1. KGeF₂Cl [P2₁/m, No. 11], neutral K self-interstitial (Kᵢ), 40-site supercell, all Δμ = 0 relative to the elemental phases: DFT (LDA) (remark: doubtful: it includes the strain energy of another functional's geometry) ΔE_f -0.60 eV
2. In₂Al₂PAs₃ [P-4m2, No. 115]: GW (G₀W₀@HSE06) theoretical E_gap 1.89 eV
3. Mg₄MnNi₇ [C222₁, No. 20], intermediate pair: DFT (PBEsol) (remark: doubtful) spin polarisation near the Fermi level 0.23 %, net μ_spin per cell 6.364 μ_B
4. ScTlGeBr₆ [P312, No. 149], (11-20) surface, slab thickness = 7.0 Å: hybrid DFT (HSE06) theoretical direct band gap 4.046 eV
5. BaNb₂O₆ [Pbam, No. 55], substitutional Pb on the Nb site (Pb(Nb)), 25% Pb substitution: DFT (r2SCAN) a-axis lattice constant 6.300 angstrom, b-axis length 10.48 angstrom, unit-cell edge length c 3.915 angstrom, ⟨d_NN⟩ (dopant site, 6-fold coordination) 2.174 angstrom, change in average atomic volume 3.357 %
6. ullmannite-type IrSbSe, (001) surface, slab thickness = 9.3 Å: hybrid DFT (HSE06) E_vac − E_VBM 5.20 eV
7. HfSeTe [C2/m, No. 12], two-dimensional structure, 2 layers thick: r2SCAN+D3(BJ) average nearest-neighbor distance 2.737 angstrom, vertical distance between the top and bottom atoms 10.16 angstrom, average spacing between adjacent layers 6.578 angstrom
8. In₅Ga₂P₄As₃ [Cm, No. 8], neutral As monovacancy (V(As)) (site 3 of 3), 42-site supercell, all Δμ = 0 relative to the elemental phases: r2SCAN+rVV10 (remark: doubtful) ΔE_f 2.49 eV
9. ZrPd₂Sb [P6₃/mmc, No. 194], (10-10) surface, slab thickness = 3.8 Å: hybrid DFT (HSE06) average DOS within approximately ±0.2 eV of the Fermi level 0.569 states/eV per atom
10. Mg₂Zn₃S₄Se [Cm, No. 8], neutral Zn monovacancy (V(Zn)) (next to 4 S), supercell size: 30 atoms: DFT (r2SCAN) average outward relaxation of the first-neighbor shell around the defect 0.047 angstrom, largest atomic shift in the host crystal 0.088 angstrom
11. VSiSb [P4/nmm, No. 129], (100) surface, slab thickness = 7.0 Å: hybrid DFT (HSE06) work function Φ 4.17 eV
12. SnS₂ [R-3m, No. 166], substitutional Ta on the Sn site (Ta(Sn)) (site 2 of 2), 1 out of 12: rVV10 a-axis lattice constant 3.740 angstrom, unit-cell edge length c 52.55 angstrom, ⟨d_NN⟩ (dopant site, 6-fold coordination) 2.515 angstrom, change in average atomic volume -0.165 %
13. CdZnSiO₄ [Cm, No. 8]: DD-RSH-CAM theoretical max. energy gap near E_F 4.674 eV, theoretical electronic gap between occupied and empty levels 4.674 eV
14. ZrTeS₄, neutral antisite Te on the Zr sublattice (Te(Zr)) in a sheet, supercell size: 36 atoms: HISS E_vac − E_CBM 4.75 eV
15. Ta₂WTiC₄ [I-4m2, No. 119], (100) surface, slab thickness = 11.0 Å: DFT (PBEsol) (remark: doubtful) work function Φ 3.80 eV
16. Ba₂ZnNAs [P2₁/m, No. 11]: DFT (PBEsol) a-axis lattice constant 7.084 angstrom, b-axis length 4.150 angstrom, unit-cell edge length c 9.043 angstrom, mass per unit volume 5.644 g/cc, average nearest-neighbor distance 2.339 angstrom, β angle of the conventional unit cell 108.3 deg
17. NbW₂Cu₂Al₄ [C2/m, No. 12]: SG4 average DOS within approximately ±0.4 eV of the Fermi level 0.680 states/eV per atom
18. Ca2MnBr6 [C2/m], sheet, 1 layer: LDA+U max. atomic spin moment m_s 4.603 μ_B
19. Sc₃Au₂Cu [P4/mmm, No. 123], (101) surface, slab thickness = 12.6 Å: HSE12 (remark: doubtful: it includes the strain energy of another functional's geometry) specific surface energy 1.56 J/m2
20. In₄GaAs₃Sb₂ [Cm, No. 8], (010) surface, slab thickness = 6.6 Å: N12-SX theoretical E_gap 0.91 eV
21. Nb₂Pd [Fmmm, No. 69], substitutional Mo on the Nb site (Mo(Nb)), 1 out of 18: DFT (r2SCAN) substitutional energy 0.18 eV
22. chalcopyrite BeGeAs₂, substitutional Se on the As site (Se(As)), 1 out of 20: r2SCAN+D3(BJ) substitutional energy 0.69 eV
23. kusachiite (Bi₂CuO₄), substitutional Mo on the Bi site (Mo(Bi)), 1 out of 8: hybrid DFT (HSE06) (remark: not the ground state; doubtful: it includes the strain energy of another functional's geometry) substitutional energy 0.57 eV
24. WPt₂Cu [P4/mmm, No. 123]: DFT (LDA) average DOS within approximately ±0.2 eV of the Fermi level 0.450 states/eV per atom, ⟨v_F⟩ 5.811 10⁵ m/s